Q: What does DFT-r2SCAN give for NaLi2PSe4 (I-42m, tetragonal)?
A: The in-plane electron effective mass m*ab is 0.62 m₀ and the c-axis electron effective mass is 0.51 m₀.